formula & symmetry & case & theory & calculated E_gap [eV] \\
\hline
anti-CdI2-type Ti2O & P-3m1 & - & BLYP & 0.00 \\
FePd5 & Cmmm & (010) surface, 22.9 Å film & r2SCAN & 0.00 \\
(010) monoclinic CuInMgTe₃ surface & Cm & t_film = 4.4 Å & PBEsol & 1.32 \\
orthorhombic Ag₃Co₃Ni₂ & Cmmm & - & HSE06 & 0.00 \\
KAgC2 & P4/mmm & - & N12-SX & 3.21 \\
(100) tetragonal BaPd₂Sb₂ surface & P4/nmm & t_film = 7.1 Å & PBEsol & 0.00 \\
(101̄0) 2H-AlCuO₂ surface & P6₃/mmc & t_film = 12.3 Å & r²SCAN+D3(BJ) & 1.75 \\
tetragonal Al₄Co₃Pt & P4/mmm & - & r2SCAN & 0.00 \\
NbCo5 & Cmmm & (100) surface, 3.6 Å film & r2SCAN & 0.00 \\
(100) tetragonal AlTaY surface & P4/nmm & t_film = 8.1 Å & r2SCAN & 0.00 \\
Hf₂Se & - & thin (0001)-oriented layer, thickness ~12 Å, Zr replacing the outermost Hf atoms & HSE06 & 0.00 \\
Hf5Te4 & I4/m & (101) surface, 10.5 Å film & HSEsol & 0.00 \\
(001) orthorhombic HfIn₆Ti₅ surface & Immm & t_film = 12.6 Å & HSE06 & 0.00 \\
(110) tetragonal AlNiSc₂ surface & P4/mmm & t_film = 4.5 Å & HSE06 & 0.00 \\
Cs₃I₅Rb₂ & - & thin (100)-oriented layer, roughly 8 Å in thickness, a {211} face of the cubic parent, outermost cesium substituted with potassium & sX-LDA & 3.26 \\
ZrMn2B2 & I4/mmm & (100) surface, 8.4 Å film & HISS & 0.00 \\
hexagonal Al₃NiPt₂Zr₃ & P6̄2m & - & r2SCAN & 0.00 \\
(101) tetragonal Sb₂SiV₄ surface & I4/mcm & t_film = 8.4 Å & HSE06 & 0.00 \\
(010) orthorhombic AgCa₆Ga₅ surface & Cmmm & t_film = 15.3 Å & HSE06 & 0.00 \\
ZrPd2In & - & (110) film, about 9 Å thick, with Cd for the outermost In & r2SCAN & 0.00 \\
(110) tetragonal Cu₄Pd₅ surface & I4/mmm & t_film = 22.7 Å & HSE06 & 0.00 \\
Nb2VSi2 & P4/mbm & - & HISS & 0.00 \\
monoclinic Ca₂Cu₂Sn & C2/c & - & HISS & 0.00 \\
Sc2Pd4ZnIn & R-3m & (10-10) surface, 6.5 Å film & r²SCAN+rVV10 & 0.00 \\